formula	space group	theory	formation energy relative to the convex hull [meV per atom]
Cr4Rh3Ir2	C2/m, No. 12	r2SCAN	32